{"compound": "orthorhombic BaCaCuGe₂Si", "space_group": "#69", "method": "DFT (r2SCAN)", "Im ε_inter at ħω = 3 eV": 14, "Im ε_inter at ħω = 5 eV": 7.2}
{"compound": "tetragonal NbVW₄Mo₂", "space_group": "#115", "method": "DFT (r2SCAN)", "Im ε_inter at ħω = 0.5 eV": 30, "Im ε_inter at ħω = 0.75 eV": 29, "Im ε_inter at ħω = 1 eV": 34, "Im ε_inter at ħω = 1.25 eV": 34, "Im ε_inter at ħω = 1.5 eV": 32, "Im ε_inter at ħω = 2 eV": 24}
{"compound": "tetragonal Ca₂Pd₃Al₄Si", "space_group": "#115", "method": "DFT (r2SCAN)", "Im ε_inter at ħω = 3 eV": 6.5, "Im ε_inter at ħω = 5 eV": 5.6}
{"compound": "hexagonal CaSc₂Ga₆", "space_group": "#191", "method": "DFT (r2SCAN)", "Im ε_inter at ħω = 0.5 eV": 35, "Im ε_inter at ħω = 0.75 eV": 26, "Im ε_inter at ħω = 1 eV": 23, "Im ε_inter at ħω = 1.25 eV": 20, "Im ε_inter at ħω = 1.5 eV": 18, "Im ε_inter at ħω = 2 eV": 26}
{"compound": "cubic LiRuIn₂", "space_group": "#225", "method": "DFT (r2SCAN)", "Im ε_inter at ħω = 3 eV": 5.4, "Im ε_inter at ħω = 5 eV": 12}
{"compound": "tetragonal Ta₂B", "space_group": "#140", "method": "DFT (r2SCAN)", "Im ε_inter at ħω = 0.5 eV": 40, "Im ε_inter at ħω = 0.75 eV": 30, "Im ε_inter at ħω = 1 eV": 26, "Im ε_inter at ħω = 1.25 eV": 25, "Im ε_inter at ħω = 1.5 eV": 23, "Im ε_inter at ħω = 2 eV": 20}
{"compound": "rhombohedral Hf₃Ru₄Ga", "space_group": "#166", "method": "DFT (r2SCAN)", "Im ε_inter at ħω = 0.5 eV": 27, "Im ε_inter at ħω = 0.75 eV": 14, "Im ε_inter at ħω = 1 eV": 11, "Im ε_inter at ħω = 1.25 eV": 17, "Im ε_inter at ħω = 1.5 eV": 21, "Im ε_inter at ħω = 2 eV": 17}
{"compound": "tetragonal V₂MnRu₅", "space_group": "#139", "method": "DFT (r2SCAN)", "Im ε_inter at ħω = 3 eV": 27, "Im ε_inter at ħω = 5 eV": 8.7}